A F interstitial next to a substitutional Bi dopant in Ge (defect charge 0, lattice constants taken from experiment) was studied in r2SCAN, where its Bader charge on a single Ge atom at 0.4 Å from the defect centre equals 0.37 e, its mean QTAIM charge q(Ge) of 3 atoms 2.5 Å from the centre of the defect equals 0.01 e, its mean QTAIM charge q(Ge) of 3 atoms 4.0 Å from the centre of the defect equals 0.12 e, its mean QTAIM charge q(Ge) of 3 atoms 4.2 Å from the centre of the defect equals -0.03 e, its mean QTAIM charge q(Ge) of 3 atoms 4.7 Å from the centre of the defect equals 0.05 e and its Bader charge on a single Ge atom at 4.8 Å from the defect centre equals 0.00 e.
A surface Ge atom (bonded to H, Si and Ge, and to N of the adsorbate; 1.6 Å below the adsorbate-free surface's top heavy atom) beside reacted NF3 (split into F2N (on Ge) and F (on Si)) on Si0.5Ge0.5(100) with Si–OH and Ge–H on every dimer, alternating sides along the dimer row (0.82 nm⁻² coverage) was studied in r²SCAN on r²SCAN+rVV10 geometries (remark: one random arrangement of the alloy; other products may be lower), where its ground-state q_Bader(Ge) equals 0.59 e and its QTAIM charge of Ge in the presence of the core hole, including the hole's charge equals 0.35 e.
Within r2SCAN, amorphous Ru50Ti50 with one Ti atom replaced by Ge (arithmetic mean over sites) (remark: a learned potential made the glass) is found to have a QTAIM charge of Ge of -0.28 e, an atoms-in-molecules (AIM) volume of Ge of 15.3 Å3, a local moment on the Ge atom of 0 Bohr magnetons and a nearest-neighbour distance from Ge of 2.54 Å.
Within r2SCAN, Ge substituting for Si next to As substituting for Si in 4H-SiC (4H polytype, charge +1, on the Si site with 4 C at 1.88 to 1.89 Å and the Si site with 4 C at 1.89 to 1.90 Å, atom: Ge with 4 C at 1.95 to 1.98 Å, part of the defect) is found to have a Ge Bader charge q (ground state) of 1.50 e.
an extra Ge atom in amorphous TiN (relaxed from the largest voids, mean over sites) was studied in r2SCAN (remark: a learned potential made the glass), where its Ge Bader charge at the local minimum equals -0.26 e.
Ge on La's site next to interstitial O in hexagonal La2O3 [P-3m1] (charge -1, on the O site with 4 La at 2.37 to 2.45 Å, atom: Ge with 4 O at 1.74 to 1.80 Å, part of the defect) was studied in r2SCAN, where its Ge Bader charge q (ground state) equals 2.38 e.
Within r2SCAN, Ge diffusing by the vacancy mechanism in Mo3Si [Pm-3n] (on the Mo sublattice, in a pair with one Mo vacancy) is found to have a Bader charge of Ge in the lowest-energy configuration of -0.13 e, a local magnetic moment on Ge in the most stable configuration of 0 Bohr magnetons, a defect-induced volume change upon relaxation, lowest-energy state of -4.8 Å3, a closest Ge-Mo contact in the lowest-energy structure of 2.65 Å and a closest Ge-Si contact in the lowest-energy structure of 2.66 Å.
Within r2SCAN, Ge diffusing by the vacancy mechanism in ZrB2 [P6/mmm] (on the Zr sublattice, in a pair with one Zr vacancy) is found to have a net Bader charge of the Ge atom in the transition state of 0.21 e, a magnetic moment of Ge at the transition state of 0 Bohr magnetons, a relaxation volume ΔV_rel at the transition state of 2.0 Å3, a nearest germanium-boron distance at the transition state of 2.29 Å and a nearest germanium-zirconium distance at the transition state of 2.60 Å.